DFT results

r²SCAN gives a Zn atom (bonded to 5 O; to 4 O without the defect; 3.62 Å from the defect) at an O vacancy with one H 2.8 Å away (charge -1; as H on metal; the missing O was bonded to 1 Ga and 2 Zn; the metals nearest to the vacant site are Zn at 1.5 Å, Ga at 1.6 Å, Zn at 1.9 Å, Zn at 3.2 Å and Zn at 3.5 Å) in amorphous GaZnO_x (Ga/Zn = 1/5) (remark: not checked against measurements; a learned potential made the glass; metals trap two of the electrons, and in HSE06 such forms are almost never as stable as charge +1; without the cell's charged background, about 0.2 eV higher per unit of positive charge; with the core hole its sign may differ) an initial-state Zn 1s binding-energy shift (relative to its element's mean in the defect-free film) of -0.07 eV and an initial-state Zn 1s binding-energy shift (relative to the same atom without the defect) of -0.34 eV.
r²SCAN predicts that a Zn atom (bonded to 4 O; 3.36 Å from the defect) at interstitial H (charge -1; as a hydroxyl; nearest metals Zn at 2.3 Å, Zn at 2.4 Å, Ga at 2.7 Å, Zn at 2.9 Å and Ga at 3.0 Å) in amorphous In-Ga-Zn oxide (In:Ga:Zn = 2:1:3) (remark: not checked against measurements; a learned potential made the glass; it may ionize in a larger cell; metals trap two of the electrons, and in HSE06 such forms are almost never as stable as charge +1; without the cell's charged background, about 0.2 eV higher per unit of positive charge; with the core hole its sign may differ) has an initial-state Zn 1s binding-energy shift (relative to its element's mean in the defect-free film) of 0.07 eV and an initial-state Zn 1s binding-energy shift (relative to the same atom without the defect) of -0.07 eV.
r²SCAN predicts that a Zn atom (bonded to 4 O; 4.00 Å from the defect) at an O vacancy (charge +2; the missing O was bonded to 2 Ga and 1 Zn; nearest metals Ga at 1.9 Å, Zn at 2.6 Å, Ga at 2.6 Å, Ga at 3.3 Å and Zn at 3.4 Å) in amorphous oxide with a metal composition of In:Ga:Zn = 1:3:2 (remark: not checked against measurements; a learned potential made the glass; without the cell's charged background, about 0.2 eV higher per unit of positive charge; with the core hole its sign may differ) has an initial-state Zn 1s binding-energy shift (relative to its element's mean in the defect-free film) of 0.11 eV and an initial-state Zn 1s binding-energy shift (relative to the same atom without the defect) of -0.15 eV.
r²SCAN predicts that a Zn atom (bonded to 4 O; 3.19 Å from the defect) at interstitial H (charge -1; as H on metal; nearest metals Zn at 1.8 Å, In at 1.9 Å, In at 2.3 Å, Zn at 2.8 Å and Zn at 3.2 Å) in amorphous InZnO_x (In/Zn = 1/2) (remark: not checked against measurements; a learned potential made the glass; usually not the lowest form at this charge; includes a lasting rearrangement of the glass; without the cell's charged background, about 0.2 eV higher per unit of positive charge; with the core hole its sign may differ) has an initial-state Zn 1s binding-energy shift (relative to its element's mean in the defect-free film) of -0.16 eV and an initial-state Zn 1s binding-energy shift (relative to the same atom without the defect) of 0.02 eV.
r²SCAN gives a Zn atom (bonded to 3 O and 1 H; to 4 O without the defect; 1.92 Å from the defect) at an O vacancy holding two H (charge 0; as two H on metals; the missing O was bonded to 4 Zn; nearest metals Zn at 1.9 Å, Zn at 1.9 Å, Zn at 1.9 Å, Zn at 2.2 Å and Ga at 3.5 Å) in amorphous oxide with a metal composition of In:Ga:Zn = 5:1:6 (remark: not checked against measurements; a learned potential made the glass; with the core hole its sign may differ) an initial-state Zn 1s binding-energy shift (relative to its element's mean in the defect-free film) of 1.11 eV and an initial-state Zn 1s binding-energy shift (relative to the same atom without the defect) of 0.68 eV.
r²SCAN predicts that a Zn atom (bonded to 5 O; to 4 O without the defect; 2.46 Å from the defect) at interstitial H (charge -1; as a hydroxyl; nearest metals Zn at 2.5 Å, In at 2.6 Å, In at 2.8 Å, In at 2.9 Å and In at 3.3 Å) in amorphous oxide with a metal composition of In:Ga:Zn = 10:1:1 (remark: not checked against measurements; a learned potential made the glass; it may ionize in a larger cell; metals trap two of the electrons, and in HSE06 such forms are almost never as stable as charge +1; without the cell's charged background, about 0.2 eV higher per unit of positive charge; with the core hole its sign may differ) has an initial-state Zn 1s binding-energy shift (relative to its element's mean in the defect-free film) of 0.01 eV and an initial-state Zn 1s binding-energy shift (relative to the same atom without the defect) of -0.05 eV.
r²SCAN predicts that a Zn atom (with a share of the trapped electrons; neighbours O at 1.96, 1.99 and 2.07 Å; nearest metal Ga at 2.55 Å; 1.65 Å from the defect) at an O vacancy (charge 0; the missing O was bonded to 1 Ga and 3 Zn; nearest metals Ga at 1.4 Å, Zn at 1.6 Å, Zn at 2.2 Å, Zn at 2.3 Å and Zn at 3.2 Å) in amorphous GaZnO_x (Ga/Zn = 1/2) (remark: not checked against measurements; a learned potential made the glass; with the core hole its sign may differ) has an initial-state Zn 1s binding-energy shift (relative to its element's mean in the defect-free film) of 0.14 eV and an initial-state Zn 1s binding-energy shift (relative to the same atom without the defect) of 0.57 eV.
r²SCAN gives a Zn atom (bonded to 5 O; to 4 O without the defect; 3.98 Å from the defect) at an O vacancy (charge +2; the missing O was bonded to 4 Zn; nearest metals Zn at 1.9 Å, Zn at 2.0 Å, Zn at 2.2 Å, Zn at 2.5 Å and Zn at 3.4 Å) in amorphous oxide with a metal composition of In:Ga:Zn = 1:1:4 (remark: not checked against measurements; a learned potential made the glass; includes a lasting rearrangement of the glass; without the cell's charged background, about 0.2 eV higher per unit of positive charge; with the core hole its sign may differ) an initial-state Zn 1s binding-energy shift (relative to its element's mean in the defect-free film) of 0.16 eV and an initial-state Zn 1s binding-energy shift (relative to the same atom without the defect) of 0.40 eV.
r²SCAN gives a Zn atom (bonded to 5 O; to 4 O without the defect; 2.61 Å from the defect) at interstitial H (charge -1; as a hydroxyl; nearest metals In at 2.5 Å, Zn at 2.6 Å, In at 2.7 Å, In at 2.7 Å and Zn at 2.8 Å) in amorphous In-Ga-Zn oxide (In:Ga:Zn = 1:2:1) (remark: not checked against measurements; a learned potential made the glass; it may ionize in a larger cell; metals trap two of the electrons, and in HSE06 such forms are almost never as stable as charge +1; includes a lasting rearrangement of the glass; without the cell's charged background, about 0.2 eV higher per unit of positive charge; with the core hole its sign may differ) an initial-state Zn 1s binding-energy shift (relative to its element's mean in the defect-free film) of -0.26 eV and an initial-state Zn 1s binding-energy shift (relative to the same atom without the defect) of -0.13 eV.
r²SCAN gives a Zn atom (bonded to 4 O; 2.40 Å from the defect) at interstitial H (charge +1; as a hydroxyl; nearest metals Zn at 2.3 Å, Zn at 2.4 Å, Zn at 2.6 Å, Zn at 2.7 Å and Zn at 2.8 Å) in amorphous InZnO_x (In/Zn = 1/5) (remark: not checked against measurements; a learned potential made the glass; includes a lasting rearrangement of the glass; without the cell's charged background, about 0.2 eV higher per unit of positive charge; with the core hole its sign may differ) an initial-state Zn 1s binding-energy shift (relative to its element's mean in the defect-free film) of -0.07 eV and an initial-state Zn 1s binding-energy shift (relative to the same atom without the defect) of -0.01 eV.
r²SCAN gives a Zn atom (bonded to 5 O; 3.73 Å from the defect) at interstitial H (charge -1; as H on metal; nearest metals Zn at 1.6 Å, In at 1.9 Å, Ga at 3.4 Å, Zn at 3.5 Å and Zn at 3.5 Å) in amorphous oxide with a metal composition of In:Ga:Zn = 2:1:2 (remark: not checked against measurements; a learned potential made the glass; usually not the lowest form at this charge; without the cell's charged background, about 0.2 eV higher per unit of positive charge; with the core hole its sign may differ) an initial-state Zn 1s binding-energy shift (relative to its element's mean in the defect-free film) of -0.19 eV and an initial-state Zn 1s binding-energy shift (relative to the same atom without the defect) of 0.08 eV.
r²SCAN predicts that a Zn atom (bonded to 4 O; 2.51 Å from the defect) at interstitial H (charge -1; as a hydroxyl; nearest metals Zn at 2.5 Å, Zn at 2.6 Å, Zn at 2.7 Å, Zn at 2.7 Å and In at 2.9 Å) in amorphous InZnO_x (In/Zn = 1/3) (remark: not checked against measurements; a learned potential made the glass; it may ionize in a larger cell; metals trap two of the electrons, and in HSE06 such forms are almost never as stable as charge +1; includes a lasting rearrangement of the glass; without the cell's charged background, about 0.2 eV higher per unit of positive charge; with the core hole its sign may differ) has an initial-state Zn 1s binding-energy shift (relative to its element's mean in the defect-free film) of 0.31 eV and an initial-state Zn 1s binding-energy shift (relative to the same atom without the defect) of 0.51 eV.
r²SCAN gives a Zn atom (bonded to 4 O; to 5 O without the defect; 2.58 Å from the defect) at an O vacancy holding one H (charge +1; as H on metal; the missing O was bonded to 1 Ga and 3 Zn; nearest metals Ga at 1.7 Å, Zn at 2.0 Å, Zn at 2.1 Å, Zn at 2.6 Å and Zn at 3.4 Å) in amorphous oxide with a metal composition of In:Ga:Zn = 1:3:6 (remark: not checked against measurements; a learned potential made the glass; without the cell's charged background, about 0.2 eV higher per unit of positive charge; with the core hole its sign may differ) an initial-state Zn 1s binding-energy shift (relative to its element's mean in the defect-free film) of 0.14 eV and an initial-state Zn 1s binding-energy shift (relative to the same atom without the defect) of 0.25 eV.
r²SCAN gives a Zn atom (neighbours O at 1.86, 1.92, 2.05 and 2.28 Å; nearest metal Ga at 2.73 Å; 1.53 Å from the defect) at an O vacancy (charge +2; the missing O was bonded to 2 Ga and 1 Zn; nearest metals Zn at 1.5 Å, Ga at 2.1 Å, Ga at 2.9 Å, Zn at 3.1 Å and Ga at 3.3 Å) in amorphous GaZnO_x (Ga/Zn = 1/1) (remark: not checked against measurements; a learned potential made the glass; includes a lasting rearrangement of the glass; without the cell's charged background, about 0.2 eV higher per unit of positive charge; with the core hole its sign may differ) an initial-state Zn 1s binding-energy shift (relative to its element's mean in the defect-free film) of 0.64 eV and an initial-state Zn 1s binding-energy shift (relative to the same atom without the defect) of 0.79 eV.
r²SCAN predicts that a Zn atom (bonded to 5 O; 2.83 Å from the defect) at interstitial H (charge +1; as a hydroxyl; nearest metals Zn at 2.4 Å, In at 2.5 Å, In at 2.6 Å, In at 2.7 Å and Zn at 2.8 Å) in amorphous In-Zn oxide (In:Zn = 2:1) (remark: not checked against measurements; a learned potential made the glass; without the cell's charged background, about 0.2 eV higher per unit of positive charge; with the core hole its sign may differ) has an initial-state Zn 1s binding-energy shift (relative to its element's mean in the defect-free film) of 0.04 eV and an initial-state Zn 1s binding-energy shift (relative to the same atom without the defect) of 0.10 eV.
r²SCAN predicts that a Zn atom (bonded to 4 O and 1 H; to 4 O without the defect; 2.08 Å from the defect) at an O vacancy with one H 3.7 Å away (charge -1; as H on metal; the missing O was bonded to 2 Ga and 1 Zn; the metals nearest to the vacant site are Zn at 1.4 Å, In at 1.9 Å, Zn at 2.3 Å, Ga at 3.0 Å and Zn at 3.3 Å) in amorphous oxide with a metal composition of In:Ga:Zn = 1:1:2 (remark: not checked against measurements; a learned potential made the glass; metals trap two of the electrons, and in HSE06 such forms are almost never as stable as charge +1; without the cell's charged background, about 0.2 eV higher per unit of positive charge; with the core hole its sign may differ) has an initial-state Zn 1s binding-energy shift (relative to its element's mean in the defect-free film) of 0.23 eV and an initial-state Zn 1s binding-energy shift (relative to the same atom without the defect) of 0.19 eV.